Simulation summary

According to PBEsol on r2SCAN geometries, Ta solute in TiB2 [P6/mmm] (rich limits from the elemental reference phases or the onset of spontaneous vacancy formation, neglecting secondary compound phases) (remark: not checked against measurements; may not be converged with the cell's size; this route is in doubt) has an equilibrium activation energy of diffusion as an interstitial, from its most stable site (Ti-rich) of 14.32 eV and an equilibrium activation energy of diffusion as an interstitial, from its most stable site (B-rich) of 17.71 eV.
According to optB86b-vdW on r2SCAN geometries, Mo solute in Ni3Si [Pm-3m] (rich limits from the elemental reference phases or the onset of spontaneous vacancy formation, neglecting secondary compound phases) (remark: not checked against measurements) has an equilibrium activation energy of diffusion as an interstitial, from its most stable site (Ni-rich) of 5.92 eV and an equilibrium activation energy of diffusion as an interstitial, from its most stable site (Si-rich) of 4.92 eV.
According to DFT (r2SCAN), dissolved Na in Nb4N3 [I4/mmm] (rich limits set by the pure elements or spontaneous vacancies, ignoring other compounds) (remark: not checked against measurements) has an equilibrium activation energy of diffusion as an interstitial, from its most stable site (Nb-rich) of 8.59 eV and an equilibrium activation energy of diffusion as an interstitial, from its most stable site (N-rich) of 10.22 eV.
At the optB86b-vdW on r2SCAN geometries level, dissolved Mo in VN [P-6m2] (rich limits set by the pure elements or spontaneous vacancies, ignoring other compounds) (remark: not checked against measurements; this route is in doubt) shows an equilibrium activation energy of diffusion as an interstitial, from its most stable site (V-rich) of 11.63 eV and an equilibrium activation energy of diffusion as an interstitial, from its most stable site (N-rich) of 14.36 eV.
According to RPBE on r2SCAN geometries, dissolved Re in HfB2 [P6/mmm] (rich limits set by the pure elements or spontaneous vacancies, ignoring other compounds) (remark: not checked against measurements; may not be converged with the cell's size; this route is in doubt) has an equilibrium activation energy of diffusion as an interstitial, from its most stable site (Hf-rich) of 10.39 eV and an equilibrium activation energy of diffusion as an interstitial, from its most stable site (B-rich) of 13.32 eV.
At the RPBE on r2SCAN geometries level, Ti solute in ZrB2 [P6/mmm] (rich limits from the elemental reference phases or the onset of spontaneous vacancy formation, neglecting secondary compound phases) (remark: not checked against measurements; may not be converged with the cell's size; this route is in doubt) shows an equilibrium activation energy of diffusion as an interstitial, from its most stable site (Zr-rich) of 11.38 eV and an equilibrium activation energy of diffusion as an interstitial, from its most stable site (B-rich) of 14.37 eV.
At the DFT (r2SCAN) level, Rh solute in HfC [Fm-3m] (rich limits from the elemental reference phases or the onset of spontaneous vacancy formation, neglecting secondary compound phases) (remark: not checked against measurements) shows an equilibrium activation energy of diffusion as an interstitial, from its most stable site (Hf-rich) of 5.47 eV and an equilibrium activation energy of diffusion as an interstitial, from its most stable site (C-rich) of 6.64 eV.
According to DFT (r2SCAN), Ru solute in TiSi2 [Cmcm] (rich limits from the elemental reference phases or the onset of spontaneous vacancy formation, neglecting secondary compound phases) (remark: not checked against measurements) has an equilibrium activation energy of diffusion as an interstitial, from its most stable site (Ti-rich) of 4.86 eV and an equilibrium activation energy of diffusion as an interstitial, from its most stable site (Si-rich) of 4.15 eV.
At the optB86b-vdW on r2SCAN geometries level, dissolved Sn in TaN [P-6m2] (rich limits set by the pure elements or spontaneous vacancies, ignoring other compounds) (remark: not checked against measurements; this route is in doubt) shows an equilibrium activation energy of diffusion as an interstitial, from its most stable site (Ta-rich) of 13.65 eV and an equilibrium activation energy of diffusion as an interstitial, from its most stable site (N-rich) of 16.32 eV.
According to RPBE on r2SCAN geometries, Zn solute in Mo3Si [Pm-3n] (rich limits from the elemental reference phases or the onset of spontaneous vacancy formation, neglecting secondary compound phases) (remark: not checked against measurements) has an equilibrium activation energy of diffusion as an interstitial, from its most stable site (Mo-rich) of 6.91 eV and an equilibrium activation energy of diffusion as an interstitial, from its most stable site (Si-rich) of 5.69 eV.
At the PBEsol on r2SCAN geometries level, W solute in Ni2Si [Pnma] (rich limits from the elemental reference phases or the onset of spontaneous vacancy formation, neglecting secondary compound phases) (remark: not checked against measurements; this route is in doubt) shows an equilibrium activation energy of diffusion as an interstitial, from its most stable site (Ni-rich) of 5.25 eV and an equilibrium activation energy of diffusion as an interstitial, from its most stable site (Si-rich) of 5.69 eV.